With r2SCAN meta-GGA, we obtain for N9 Sc1 Ti9 (P-1) a bulk modulus of 259 GPa.

Calculations on Ti4Mo3Pd (Pmmm) with r2SCAN meta-GGA yield a bulk modulus of 180 GPa.

Calculations on Sc2NbZn (P4/mmm) with r2SCAN meta-GGA yield a bulk modulus of 91 GPa.

With r2SCAN+rVV10, we obtain for K1 Mg1 Sb1 (P4/nmm) a bulk modulus of 27 GPa.

With r2SCAN meta-GGA, we obtain for Co1 In1 La2 Sn1 (P4/mmm) a bulk modulus of 61 GPa.

Calculations on Ag1 Cu1 In4 (I4/mcm) with r2SCAN meta-GGA yield a bulk modulus of 67 GPa.

Calculations on Au1 Rh4 Sc5 (P4/mmm) with r2SCAN meta-GGA yield a bulk modulus of 142 GPa.

With r2SCAN+U, we obtain for Mg5Ni3O8 (R-3m) a bulk modulus of 183 GPa.

Calculations on Cl7 Mn2 Rb3 (I4/mmm) with r2SCAN+U+rVV10 yield a bulk modulus of 29 GPa.

Calculations on Pd9 Ta1 Y2 (P4/mmm) with r2SCAN meta-GGA yield a bulk modulus of 160 GPa.

With r2SCAN meta-GGA, we obtain for Pd1 Ru3 Sc4 (P4/mmm) a bulk modulus of 145 GPa.

Calculations on Ag1 Ba4 Pt3 (Pmm2) with r2SCAN meta-GGA yield a bulk modulus of 40 GPa.